Simulation summary

Task: estimate the r2SCAN+rVV10 with HSE06 band edges result for ScAuSn(100) (F-43m) on NaTlO2(10-14) (R-3m).
Answer: VBM of the film relative to the substrate 2.11 eV and CBM of the film relative to the substrate 0.443 eV

Task: estimate the r2SCAN+rVV10 with HSE06 band edges result for Fd-3m MgAl2O4(110) on P31c Ge3N4(10-10).
Answer: VBM of the film relative to the substrate -2.54 eV and CBM of the film relative to the substrate 0.908 eV

Task: estimate the r2SCAN+rVV10 with HSE06 band edges result for SiO2(01-11) (P3221) on CsCuO(100) (Cmcm).
Answer: VBM of the film relative to the substrate -5.47 eV and CBM of the film relative to the substrate 0.203 eV

Q: What does r2SCAN+rVV10 with HSE06 band edges give for GaAs(110) (F-43m) on ZnSe(110) (F-43m)?
A: The VBM of the film relative to the substrate is 1.03 eV and the CBM of the film relative to the substrate is -0.00771 eV.
Measurements on the interface of GaAs with ZnSe find a valence band offset of 0.94 eV (GaAs's edge is the higher, (110) face, ZnSe grown on GaAs, XPS) and a conduction band offset of 0.05 eV (in size, crystalline ZnSe on GaAs(100), photoemission).

Q: What does r2SCAN+rVV10 with HSE06 band edges give for RuGe(110) (P213) on Si(110) (Fd-3m)?
A: The VBM of the film relative to the substrate is 0.354 eV and the CBM of the film relative to the substrate is -0.212 eV.

Q: What does r2SCAN+rVV10 with HSE06 band edges give for ZrO2(001) (P42/nmc) on MgS(100) (Fm-3m)?
A: The VBM of the film relative to the substrate is -2.04 eV and the CBM of the film relative to the substrate is -0.187 eV.

Task: estimate the r2SCAN+rVV10 with HSE06 band edges result for LiNbO2(0001) (P63/mmc) on Ta3N5(001) (Cmcm).
Answer: VBM of the film relative to the substrate 1.15 eV and CBM of the film relative to the substrate 1.28 eV

Q: What does r2SCAN+rVV10 with HSE06 band edges give for La2TiO5(001) (Pnma) on Sb2S3(100) (Pnma)?
A: The VBM of the film relative to the substrate is -1.95 eV and the CBM of the film relative to the substrate is 1.36 eV.

Q: What does r2SCAN+rVV10 with HSE06 band edges give for Pca21 HfO2(100) on Pnma GeS(001)?
A: The VBM of the film relative to the substrate is -2.86 eV and the CBM of the film relative to the substrate is 1.49 eV.

Task: estimate the r2SCAN+rVV10 with HSE06 band edges result for P42/mnm MgF2(100) on Fm-3m NaF(100).
Answer: VBM of the film relative to the substrate -1.42 eV and CBM of the film relative to the substrate -0.628 eV

Task: estimate the r2SCAN+rVV10 with HSE06 band edges result for ZnO(0001)A (P63mc) on BP(111)B (F-43m).
Answer: VBM of the film relative to the substrate -2.40 eV and CBM of the film relative to the substrate -1.83 eV

Task: estimate the r2SCAN+rVV10 with HSE06 band edges result for ScAlN2(010) (Pmc21) [wurtzite (10-10)] on SiO2(01-11) (P3221), coincidence cell 3.
Answer: VBM of the film relative to the substrate 3.07 eV and CBM of the film relative to the substrate -0.580 eV